{"formula": "PtPd3Cu3(0001) slab", "sg": "No. 148", "case": "8.7 Å film", "xc": "GGA-PBEsol", "E_surf [J/m²]": 1.72}
{"formula": "Ba2ZnBi2", "sg": "No. 36", "xc": "GGA-PBEsol", "lattice parameter a [Å]": 4.855, "b [Å]": 18.05, "unit-cell parameter c [Å]": 8.422, "D_calc [g/cc]": 6.822, "average distance from each atom to its closest neighbor [Å]": 3.107, "minimum distance between any two atoms [Å]": 2.853}
{"formula": "Ca2AuO2Br(11-20) slab", "sg": "No. 166", "case": "9.4 Å film", "xc": "HSE06 hybrid DFT", "E_vac − E_VBM [eV]": 5.10}
{"formula": "Rh8CoNi", "sg": "No. 10", "xc": "PBEsol+SOC", "magnetic moment per atom [Bohr magnetons per atom]": 0.27}
{"formula": "Cd2HgS2Se", "sg": "No. 119", "case": "neutral Hg_{Cd}, 30-atom cell", "xc": "HSE06 hybrid DFT", "calculated largest spacing between adjacent energy levels near the Fermi level [eV]": 1.163, "calculated highest occupied to lowest unoccupied eigenvalue gap [eV]": 1.163}
{"formula": "TaW4N5", "sg": "No. 8", "case": "Sb_{W} (site 1 of 2), 1 in 12", "xc": "r2SCAN+SOC", "density of states within about 0.4 eV of the Fermi energy [states/eV per atom]": 0.222}
{"formula": "K4PtP2", "sg": "R-3m", "case": "neutral P vacancy, 28-atom cell, from the pure elements", "xc": "r2SCAN+SOC", "formation energy E_f [eV]": 2.12}
{"formula": "KCuTe", "sg": "P63/mmc", "case": "(11-20) surface, 8.8 Å film", "xc": "HSE12s", "calculated electronic band gap [eV]": 2.57}